First-principles data

[GGA-PBEsol] LiInGe (F-43m, #216), on the lattice of LiInSn: theoretical band gap = 0.0 eV
[OFR2] MnFe8Ni3 (Pmmm, #47), at 5 GPa: theoretical band gap = 0.0 eV